| Formula | Case | Theory | Remark | ⁷¹Ga C_Q [MHz] |
|---|---|---|---|---|
| low-density amorphous InGaZnO4 (4.75 g/cm³) | Ga atom (bonded to 4 O; 3.87 Å from the defect) at interstitial H (charge -1; as H on metal; nearest metals Ga at 1.6 Å, Zn at 2.4 Å, Ga at 3.3 Å, Zn at 3.4 Å and Zn at 3.5 Å) | LAK on r²SCAN geometries | such values missed their lab check; a learned potential made the glass; usually not the lowest form at this charge | 16.8 |